Simulation summary

compound & space group & theory & magnetic moment [μB per atom] \\
\hline
ZrTi2Mn & No. 71 & r²SCAN & 0.00 \\
Mn(NH3)2F2 & No. 12 & r²SCAN+U+rVV10 & 0.00 \\